First-principles data

HSE06 on r2SCAN geometries run on 4H-SiC (P63mc) doped with lead to 3.0×10²¹ cm⁻³ (6.25% of the carbon sites), neutral impurity under periodic boundary conditions, hexagonal-layer site surrounded by 4 Si, site-symmetry group 3m, cell held at the undoped r2SCAN lattice, without spin-orbit coupling (remark: not checked against measurements; the structure may be peculiar to so small a cell; another form is close in energy, and other methods may prefer it; the doped cell is a semimetal) finished: calculated mean energy of the lowest impurity band in the gap (above the valence band edge) = 0.12 eV, calculated bottom of the lowest impurity band in the gap (above the valence band edge) = -0.15 eV, calculated top of the lowest impurity band in the gap (above the valence band edge) = 0.40 eV, filling of the lowest impurity band in the gap = 100 %, share on Pb of the lowest impurity band in the gap = 15 %, share on Pb's neighbors of the lowest impurity band in the gap = 27 %
r2SCAN run on MgZnO2(Pmc21):Sn_Mg 12.5%, 2.6×10²¹ cm⁻³, ordered alloy phase, periodic dopants in the neutral charge state, undoped r2SCAN lattice vectors, spin-orbit effects omitted (remark: not checked against measurements; the host is distorted throughout the cell) finished: calculated mean energy of the lowest impurity band in the gap (above the valence band edge) = 0.14 eV, calculated bottom of the lowest impurity band in the gap (above the valence band edge) = 0.04 eV, calculated top of the lowest impurity band in the gap (above the valence band edge) = 0.22 eV, filling of the lowest impurity band in the gap = 100 %, share on Sn of the lowest impurity band in the gap = 0.0 %, share on Sn's neighbors of the lowest impurity band in the gap = 21 %
HSE06 on r2SCAN geometries run on In2O3 (Ia-3) with I on 2.08% of the O sites (9.5×10²⁰ cm⁻³), periodic array of neutral dopants, at the undoped r2SCAN lattice, no spin-orbit coupling (remark: not checked against measurements) finished: calculated mean energy of the lowest impurity band in the gap (above the valence band edge) = 0.15 eV, calculated bottom of the lowest impurity band in the gap (above the valence band edge) = 0.02 eV, calculated top of the lowest impurity band in the gap (above the valence band edge) = 0.29 eV, filling of the lowest impurity band in the gap = 100 %, share on I of the lowest impurity band in the gap = 18 %, share on I's neighbors of the lowest impurity band in the gap = 3 %
TASK on r2SCAN+rVV10 geometries run on 2H-WS2 (P63/mmc) with Os on 4.17% of the W sites (7.7×10²⁰ cm⁻³), bulk layered crystal, periodic array of neutral dopants, at the undoped r2SCAN+rVV10 lattice, site symmetry mm2, no spin-orbit coupling (remark: not checked against measurements) finished: calculated mean energy of the lowest impurity band in the gap (above the valence band edge) = 0.49 eV, calculated bottom of the lowest impurity band in the gap (above the valence band edge) = 0.36 eV, calculated top of the lowest impurity band in the gap (above the valence band edge) = 0.56 eV, filling of the lowest impurity band in the gap = 100 %, share on Os of the lowest impurity band in the gap = 25 %, share on Os's neighbors of the lowest impurity band in the gap = 12 %
LAK on r2SCAN geometries run on 4H-SiC (P63mc) doped with lead to 1.3×10²¹ cm⁻³ (2.78% of the carbon sites), neutral impurity under periodic boundary conditions, hexagonal-layer site surrounded by 4 Si, site-symmetry group 3m, cell held at the undoped r2SCAN lattice, without spin-orbit coupling (remark: not checked against measurements; another form is close in energy, and other methods may prefer it) finished: calculated mean energy of the lowest impurity band in the gap (above the valence band edge) = 0.82 eV, calculated bottom of the lowest impurity band in the gap (above the valence band edge) = 0.61 eV, calculated top of the lowest impurity band in the gap (above the valence band edge) = 0.88 eV, filling of the lowest impurity band in the gap = 100 %, share on Pb of the lowest impurity band in the gap = 33 %, share on Pb's neighbors of the lowest impurity band in the gap = 24 %